According to DFT-r2SCAN, substitutional N at the O site in low-density amorphous InGaZnO₄ (ρ = 5.24 g/cm³) (charge state 0, bond lengths N–Zn 1.89 and 1.91 Å, N–In 2.10 Å) (remark: a learned potential made the glass) has a Bader charge of that N of -1.06 e.